Computed values

ordered Nb0.5Ta0.5Mo [Fm-3m, No. 225] by revPBE => D(E) averaged from about 0.2 eV below to about 0.2 eV above E_F 0.589 states/eV per atom
MgBNi3 [Pm-3m, No. 221] by DFT-PBEsol => D(E) averaged from about 0.2 eV below to about 0.2 eV above E_F 0.748 states/eV per atom, Voigt–Reuss–Hill shear modulus 52.03 GPa, isotropic Young's modulus in the Voigt–Reuss–Hill (VRH) scheme 141.3 GPa, elastic modulus C11 343.4 GPa, elastic modulus C12 77.25 GPa, elastic modulus C44 24.38 GPa
NaCl-type scandium antimonide, under 4.5 GPa pressure by DFT (LDA) => D(E) averaged from about 0.2 eV below to about 0.2 eV above E_F 0.183 states/eV per atom, Fermi velocity averaged over the Fermi surface 7.319 10⁵ m/s
VNbN2 [P-6m2, No. 187], in the unit cell of HfNbN2 by DFT (LDA) => D(E) averaged from about 0.2 eV below to about 0.2 eV above E_F 0.425 states/eV per atom, Fermi velocity averaged over the Fermi surface 2.850 10⁵ m/s
WRu2Al [Fm-3m, No. 225] by WC => D(E) averaged from about 0.2 eV below to about 0.2 eV above E_F 0.981 states/eV per atom, Fermi velocity averaged over the Fermi surface 2.572 10⁵ m/s
Nb3Ru2Al [P4/mmm, No. 123] by DFT-PBE => D(E) averaged from about 0.2 eV below to about 0.2 eV above E_F 0.775 states/eV per atom
TaTi2C3 [P-3m1, No. 164], in the unit cell of ZrTi2C3 by DFT-r2SCAN => D(E) averaged from about 0.2 eV below to about 0.2 eV above E_F 0.256 states/eV per atom, direction-averaged ω_p 5.115 eV, intraband plasma frequency ω_p (E ∥ ab) 5.049 eV, Drude plasma energy ħω_p along the c axis 5.245 eV, direction-averaged ρλ 12.89 10⁻¹⁶ Ω m², resistivity–mean free path product in the basal plane 13.31 10⁻¹⁶ Ω m²
AlB2-type yttrium diboride by DFT-r2SCAN => D(E) averaged from about 0.2 eV below to about 0.2 eV above E_F 0.285 states/eV per atom, Fermi velocity averaged over the Fermi surface 6.529 10⁵ m/s